Calculated properties

Formula; Space group; System; Method; Remark; Result
amorphous Ga-Zn oxide (Ga:Zn = 1:2); -; Ga atom (bonded to 4 O at 1.84 to 1.87 Å), defect-free, quenched sample 1; r2SCAN with semicore states; "such values missed their lab check; a learned potential made the glass"; ⁷¹Ga NMR quadrupolar coupling parameter C_Q 9.6 MHz
GaN; -; iridium interstitial defect, total magnetic moment 1 μB for q = 0 and 0 μB for q = -1; r2SCAN; "from an extrapolated curve; such barriers missed their lab check, and real ones can be far lower"; classical barrier to hole trapping by the defect in charge state -1, from configuration-coordinate curves 1.21 eV
L12 Al3Sc; Pm-3m; Pd on Sc's site; PBEsol; not checked against measurements; "relaxation volume -1.1 Å3; lowest (most negative or least positive) strain derivative of the formation energy among defect orientations, (001) biaxial tension -5 meV/%; upper bound over defect orientations of the formation energy change per unit tensile biaxial strain in the (001) plane 39 meV/%; minimum ∂E_form/∂ε over orientations, uniaxial tension along [100] with lateral relaxation -20 meV/%; strain sensitivity of the defect formation energy under [100] uniaxial tensile stress, signed maximum over orientations 16 meV/%"
the gas-phase dissociation InH3(PMe3)⁺ (in loosely held pieces) → InH3⁺ (as loosely held pieces) + PMe3; -; -; ωB97M-V//ωB97X-D3(BJ); not checked against measurements; dissociation energy at 0 K 3.56 eV
post-abstraction complex for TaBr5 + CH3 → TaBr4 + CH3Br (gas phase); -; doublet spin state; ωB97X-D3(BJ); -; "entropy with respect to the infinitely separated reactants (298 K, 1 bar) -123.9 J/(mol K); overall charge on the first reactant's atoms by Hirshfeld (stockholder) partitioning -0.12 e; total spin population on the atoms of the first reactant 0.99"
the gas-phase dissociation AsH2(OtBu)⁻ → AsH(OtBu) + H⁻; -; -; ωB97M-V//ωB97X-D3(BJ); "not checked against measurements; the ion is at best metastable"; dissociation energy at 0 K 1.84 eV
wurtzite AlN; P63mc; interstitial B, charge +3, no free-carrier scattering, 1e20 defects/cm³; r2SCAN + T-matrix and Boltzmann transport; "this method missed its lab check on dopants that give free carriers; the defect's scattering is probably a little low"; "average phonon-defect scattering rate at 2 THz due to force-constant changes only 0.65 ns⁻¹; average phonon-defect scattering rate at 3 THz due to force-constant changes only 4.3 ns⁻¹; average phonon-defect scattering rate at 4 THz due to force-constant changes only 21 ns⁻¹; average phonon-defect scattering rate at 6 THz due to force-constant changes only 200 ns⁻¹; average phonon-defect scattering rate at 8 THz due to force-constant changes only 190 ns⁻¹; average phonon-defect scattering rate at 12 THz due to force-constant changes only 190 ns⁻¹"
Rh; Fm-3m; cobalt diffusing by the vacancy mechanism, substitutional on the Rh site, paired with V_Rh; r2SCAN; this method missed its lab check on differences between solutes; "intrinsic diffusion activation energy (equilibrium vacancies) 3.46 eV; activation energy of diffusion at a fixed vacancy concentration 1.62 eV"
monoclinic HfO2; -; cobalt interstitial defect, total magnetic moment 0 μB for q = -1 and 1 μB for q = -2; HSE06; "a lower electronic state was found; one charge is never the lowest (negative U); the host also self-traps holes; such energies were too low in their lab check"; vertical emission energy for recombination of a valence band hole with the defect in charge state -2 2.38 eV
single Au atom adsorbed on Pd(111); -; -; transition-state theory on PBEsol; "the same calculation in r2SCAN+rVV10 missed its lab check on barriers; only a scale, as the barrier is under 3 kT"; rate constant k_hop(400 °C) per path, easiest direction 1.2e+11 s⁻¹
parallel-plate capacitor of wurtzite-type Al0.67Sc0.33N(0001) with both Pt(111) plates grounded; -; 8 cation planes thick, ordered alloy with zigzag chains of the rarer cation, fcc Pt strained to fit the film, abrupt single-domain model, with 1/3 N removed for each outermost cation at its top interface, polarized toward the top interface, at the interface that the polarization points away from; r2SCAN+rVV10; not checked against measurements; "interlayer spacing between the last cation layer of the film and the first electrode layer 2.55 angstrom; buckling Δz of the first electrode plane 0.41 angstrom; electrode Bader charge (half nearest the interface) 0.39 e/nm²; average Bader charge of the film's outermost N atoms -1.84 e; maximum height of the film's N atoms above its outermost cation plane 0.47 angstrom"
amorphous 1:2:1 indium-gallium-zinc oxide; -; 36 Ga atoms, non-defective cell, melt-quench realization 4; HSE06 on r2SCAN geometries; "such values missed their lab check; a learned potential made the glass"; "mean abs(C_Q) of Ga-71 over all sites 16.7 MHz; average magnitude of C_Q(⁷¹Ga) for the 25 Ga atoms bonded to 4 O 16.8 MHz; average magnitude of C_Q(⁷¹Ga) for the 11 Ga atoms bonded to 5 O 16.5 MHz"